Simulation summary

Crystal  Space group  System  Functional  Remark  Result
hexagonal AlCrTaC(11-20) surface  P-6m2  4.5 Å film  PBEsol+DMFT  -  calculated band gap E<sub>g</sub> 0.00 eV
triclinic VMnMgP<sub>2</sub>O<sub>8</sub>F<sub>2</sub>  P-1  neutral interstitial vanadium, 30-atom cell, from the pure elements  HSE06  doubtful: it includes the strain energy of another functional's geometry  formation energy -4.93 eV
cubic Al<sub>2</sub>Ta<sub>3</sub>C  P4<sub>1</sub>32  silicon substitutional on carbon, 1 in 4  r2SCAN  -  a-axis lattice constant 7.171 Å; average distance from the dopant site to its 6 nearest neighbors 2.429 Å; lattice volume change on a per-atom basis 4.671 %
Mn5Fe  -  (010) film, about 11 Å thick  HISS  doubtful: the run may have ended in a false, metastable or unconverged electronic or spin state  magnetization M 2.77 Bohr magnetons per atom
orthorhombic TaHfSi  Ima2  -  r2SCAN  -  N(E) within ~0.4 eV of E<sub>F</sub> 0.478 states/eV per atom; Voigt–Reuss–Hill shear modulus 129.3 GPa; isotropic Young's modulus in the Voigt–Reuss–Hill (VRH) scheme 314.3 GPa; Poisson's ratio (Voigt–Reuss–Hill average) 0.215; longitudinal wave velocity of the polycrystalline aggregate 5.334 km s⁻¹; v<sub>t</sub> (polycrystal) 3.214 km s⁻¹
orthorhombic Al<sub>2</sub>Co<sub>3</sub>B<sub>2</sub>(100) surface  Cmmm  5.8 Å film  vdW-DF-C09  doubtful: the cells may differ in a second way, such as a distortion that only some of them made, so their differences needn't come from the stated change  work function Φ 4.37 eV
monoclinic Cd<sub>4</sub>BeSe<sub>2</sub>S<sub>3</sub>  C2  -  N12-SX  doubtful: it includes the strain energy of another functional's geometry  mixing enthalpy with respect to I-4 BeCd<sub>4</sub>Se<sub>5</sub> and I-4 BeCd<sub>4</sub>S<sub>5</sub> 4.633 meV/atom
MgNd2TiO6  P21/c  (010) surface, 5.6 Å film  PBEsol  -  mean nearest-neighbour distance 1.980 Å; geometric slab thickness excluding atomic radii 4.734 Å; closest atom–atom distance 1.816 Å
monoclinic Ag<sub>2</sub>Ca<sub>3</sub>Ge<sub>4</sub>(010) surface  C2/m  6.5 Å film  PBEsol  -  mean nearest-neighbour distance 2.663 Å; geometric slab thickness excluding atomic radii 4.659 Å; closest atom–atom distance 2.447 Å
ZnSnSiO5  C2/c  -  r2SCAN  -  mass density 4.880 g cm⁻³; mean nearest-neighbour distance 1.738 Å; a-axis lattice constant 7.504 Å; cell length b 8.198 Å; lattice parameter c 7.387 Å; lattice parameter β (conventional cell) 118.9 °
PbCdBr2I2  P-1  -  rVV10  doubtful: it relaxed to a cell whose proportions differ from the given one's by over 8%  atomic volume 36.1 Å³/atom
hexagonal MoNb<sub>2</sub>Zr<sub>3</sub>N<sub>6</sub>  P-6m2  oxygen substitutional on nitrogen (site 2 of 3), 4.17% O  r2SCAN  -  N(E) within ~0.4 eV of E<sub>F</sub> 0.419 states/eV per atom